DFT results

LAK on r2SCAN geometries gives an O atom (bonded to 1 In and 2 Ga; 3.57 Å from the defect) at an O vacancy holding one H (charge +1; as H on metal; the missing O was bonded to 1 In and 2 Ga; nearest metals Ga at 1.5 Å, Ga at 2.0 Å, In at 2.5 Å, In at 3.2 Å and Ga at 3.6 Å) in a-InGaZnO₄ cooled at a rate of 3 × 10¹² K/s (remark: such values missed their lab check; a learned potential made the glass; includes a lasting rearrangement of the glass) an oxygen-17 quadrupolar coupling C_Q of 4.41 MHz.